{"formula": "Rb₄Ta₃SbO₁₂", "sg": "No. 160", "xc": "HSE06", "calculated band gap [eV]": 4.04}